r2SCAN meta-GGA predicts that the Moᵢ defect in zinc-blende ZnS (space group F4̄3m) has a Mo–S nearest-neighbour bond length for charge +3 of 2.61 Å, a Mo–Zn nearest-neighbour bond length for charge +2 of 2.55 Å, a Mo–Zn nearest-neighbour bond length for charge +1 of 2.53 Å and a Mo–Zn nearest-neighbour bond length for charge 0 of 2.51 Å.